B2 RhAl (space group Pm-3m) by M11-L -> average DOS within approximately ±0.4 eV of the Fermi level 0.434 states/eV per atom